Q: What does r2SCAN give for Sr2ZnSbS5 [Cmc21]?
A: The ⟨V_Bader⟩(Sr) is 18.8 Å3, the ⟨V_Bader⟩(Zn) is 13.2 Å3, the ⟨V_Bader⟩(Sb) is 17.9 Å3 and the ⟨V_Bader⟩(S) is 28.7 Å3.

Q: What does r2SCAN give for triclinic MgTiSiO5 [No. 1]?
A: The ⟨V_Bader⟩(Mg) is 5.3 Å3, the ⟨V_Bader⟩(Ti) is 6.7 Å3, the ⟨V_Bader⟩(Si) is 2.8 Å3 and the ⟨V_Bader⟩(O) is 14.0 Å3.

Q: What does r2SCAN give for monoclinic Rb5SbO5 [No. 5]?
A: The ⟨V_Bader⟩(Rb) is 26.4 Å3, the ⟨V_Bader⟩(Sb) is 12.2 Å3 and the ⟨V_Bader⟩(O) is 17.9 Å3.

Task: estimate the r2SCAN result for tetragonal BaMgIn2Al [No. 119].
Answer: ⟨V_Bader⟩(Ba) 29.1 Å3, ⟨V_Bader⟩(Mg) 8.9 Å3, ⟨V_Bader⟩(In) 38.8 Å3 and ⟨V_Bader⟩(Al) 23.9 Å3

Q: What does r²SCAN+U+rVV10 give for monoclinic Tl2MnBr4 [No. 11]?
A: The ⟨V_Bader⟩(Tl) is 32.0 Å3, the ⟨V_Bader⟩(Mn) is 14.3 Å3 and the ⟨V_Bader⟩(Br) is 38.0 Å3.

Q: What does r2SCAN give for orthorhombic La3Y3Si4 [No. 38]?
A: The ⟨V_Bader⟩(La) is 27.6 Å3, the ⟨V_Bader⟩(Y) is 18.6 Å3 and the ⟨V_Bader⟩(Si) is 29.5 Å3.

Task: estimate the r2SCAN result for ScRuCu4 [F-43m].
Answer: ⟨V_Bader⟩(Sc) 10.1 Å3, ⟨V_Bader⟩(Ru) 19.3 Å3 and ⟨V_Bader⟩(Cu) 12.4 Å3

Task: estimate the r²SCAN+U result for Mg2Cr2O7 [P-1].
Answer: ⟨V_Bader⟩(Mg) 4.8 Å3, ⟨V_Bader⟩(Cr) 7.3 Å3 and ⟨V_Bader⟩(O) 15.2 Å3

Q: What does r2SCAN give for HfZr2In [P4/mmm]?
A: The ⟨V_Bader⟩(Hf) is 22.2 Å3, the ⟨V_Bader⟩(Zr) is 20.9 Å3 and the ⟨V_Bader⟩(In) is 26.8 Å3.

Task: estimate the r²SCAN+rVV10 result for orthorhombic TlTeF5 [No. 62].
Answer: ⟨V_Bader⟩(Tl) 27.1 Å3, ⟨V_Bader⟩(Te) 15.5 Å3 and ⟨V_Bader⟩(F) 14.6 Å3

Q: What does r²SCAN+rVV10 give for Sc(NO3)3·5H2O [P-1]?
A: The ⟨V_Bader⟩(Sc) is 8.2 Å3, the ⟨V_Bader⟩(N) is 5.5 Å3, the ⟨V_Bader⟩(H) is 1.7 Å3 and the ⟨V_Bader⟩(O) is 15.8 Å3.

Q: What does r2SCAN give for orthorhombic Mg2Pd2Au7 [No. 71]?
A: The ⟨V_Bader⟩(Mg) is 5.5 Å3, the ⟨V_Bader⟩(Pd) is 17.6 Å3 and the ⟨V_Bader⟩(Au) is 21.2 Å3.

Q: What does r2SCAN give for TaPdP2 [Pnma]?
A: The ⟨V_Bader⟩(Ta) is 12.6 Å3, the ⟨V_Bader⟩(Pd) is 15.2 Å3 and the ⟨V_Bader⟩(P) is 16.0 Å3.

Task: estimate the r²SCAN+rVV10 result for C12H13N5O2 [P-1].
Answer: ⟨V_Bader⟩(C) 8.7 Å3, ⟨V_Bader⟩(H) 5.8 Å3, ⟨V_Bader⟩(O) 15.0 Å3 and ⟨V_Bader⟩(N) 14.6 Å3

Task: estimate the r2SCAN result for tetragonal EuGd(PO4)2 [No. 119].
Answer: ⟨V_Bader⟩(Eu) 14.3 Å3, ⟨V_Bader⟩(Gd) 13.8 Å3, ⟨V_Bader⟩(P) 2.8 Å3 and ⟨V_Bader⟩(O) 14.6 Å3

Task: estimate the r2SCAN result for Ca3CeNp2N6 [C2/m].
Answer: ⟨V_Bader⟩(Ca) 12.6 Å3, ⟨V_Bader⟩(Ce) 16.7 Å3, ⟨V_Bader⟩(Np) 17.2 Å3 and ⟨V_Bader⟩(N) 16.1 Å3

Q: What does r2SCAN give for rhombohedral Ca2Ag3 [No. 166]?
A: The ⟨V_Bader⟩(Ca) is 15.8 Å3 and the ⟨V_Bader⟩(Ag) is 31.9 Å3.

Task: estimate the r2SCAN result for tetragonal Sr2Ag4AuZn3 [No. 115].
Answer: ⟨V_Bader⟩(Sr) 20.0 Å3, ⟨V_Bader⟩(Ag) 24.5 Å3, ⟨V_Bader⟩(Au) 26.7 Å3 and ⟨V_Bader⟩(Zn) 18.7 Å3

Task: estimate the r2SCAN result for orthorhombic Ca3Rh2Ge7 [No. 65].
Answer: ⟨V_Bader⟩(Ca) 13.6 Å3, ⟨V_Bader⟩(Rh) 21.8 Å3 and ⟨V_Bader⟩(Ge) 22.1 Å3

Task: estimate the r2SCAN result for La2RhCu3 [Pmm2].
Answer: ⟨V_Bader⟩(La) 22.3 Å3, ⟨V_Bader⟩(Rh) 23.6 Å3 and ⟨V_Bader⟩(Cu) 19.0 Å3

Task: estimate the r2SCAN result for tetragonal Ca3Ag2Au [No. 123].
Answer: ⟨V_Bader⟩(Ca) 14.7 Å3, ⟨V_Bader⟩(Ag) 34.2 Å3 and ⟨V_Bader⟩(Au) 34.6 Å3

Task: estimate the r2SCAN result for triclinic Pd7CuAu4 [No. 2].
Answer: ⟨V_Bader⟩(Pd) 15.2 Å3, ⟨V_Bader⟩(Cu) 11.7 Å3 and ⟨V_Bader⟩(Au) 17.1 Å3

Q: What does r2SCAN give for purple plague (AuAl2)?
A: The ⟨V_Bader⟩(Au) is 38.4 Å3 and the ⟨V_Bader⟩(Al) is 7.9 Å3.

Task: estimate the r2SCAN result for hexagonal Ni2NbAl [No. 194].
Answer: ⟨V_Bader⟩(Ni) 16.6 Å3, ⟨V_Bader⟩(Nb) 14.0 Å3 and ⟨V_Bader⟩(Al) 6.5 Å3

Q: What does r²SCAN+U give for orthorhombic MnRh2IrO8 [No. 65]?
A: The ⟨V_Bader⟩(Mn) is 6.8 Å3, the ⟨V_Bader⟩(Rh) is 10.8 Å3, the ⟨V_Bader⟩(Ir) is 11.5 Å3 and the ⟨V_Bader⟩(O) is 10.3 Å3.

Q: What does r2SCAN give for HfTa5Ru6 [Cmmm]?
A: The ⟨V_Bader⟩(Hf) is 12.7 Å3, the ⟨V_Bader⟩(Ta) is 13.6 Å3 and the ⟨V_Bader⟩(Ru) is 18.5 Å3.

Task: estimate the r2SCAN result for tetragonal MnFe2PtN [No. 123].
Answer: ⟨V_Bader⟩(Mn) 9.4 Å3, ⟨V_Bader⟩(Fe) 9.8 Å3, ⟨V_Bader⟩(Pt) 21.2 Å3 and ⟨V_Bader⟩(N) 8.8 Å3

Q: What does r2SCAN give for Ag3GaSe3 [P21/c]?
A: The ⟨V_Bader⟩(Ag) is 21.6 Å3, the ⟨V_Bader⟩(Ga) is 13.8 Å3 and the ⟨V_Bader⟩(Se) is 27.8 Å3.

Task: estimate the r²SCAN+rVV10 result for orthorhombic Rb2AuTaS4 [No. 70].
Answer: ⟨V_Bader⟩(Rb) 29.3 Å3, ⟨V_Bader⟩(Au) 25.0 Å3, ⟨V_Bader⟩(Ta) 14.0 Å3 and ⟨V_Bader⟩(S) 32.6 Å3

Q: What does r2SCAN give for rhombohedral SrScZn17 [No. 160]?
A: The ⟨V_Bader⟩(Sr) is 17.5 Å3, the ⟨V_Bader⟩(Sc) is 13.4 Å3 and the ⟨V_Bader⟩(Zn) is 15.7 Å3.

Q: What does r2SCAN give for Cu2AlGeS4 [I-42m]?
A: The ⟨V_Bader⟩(Cu) is 13.8 Å3, the ⟨V_Bader⟩(Al) is 5.4 Å3, the ⟨V_Bader⟩(Ge) is 17.4 Å3 and the ⟨V_Bader⟩(S) is 26.0 Å3.

Task: estimate the r2SCAN result for orthorhombic Y3Mg4Rh4 [No. 71].
Answer: ⟨V_Bader⟩(Y) 16.3 Å3, ⟨V_Bader⟩(Mg) 6.9 Å3 and ⟨V_Bader⟩(Rh) 35.9 Å3